{"formula": "ScZrCuGa", "sg": "F-43m, no. 216", "xc": "DFT (r2SCAN)", "imaginary part of the interband dielectric function at 3 eV": 11, "imaginary part of the interband dielectric function at 5 eV": 9.9}